First-principles data

formula & symmetry & functional & average volume per atom [Å^3/atom] \\
\hline
tetragonal cesium yttrium oxide CsYO2 & P4mm & LDA & 20.1 \\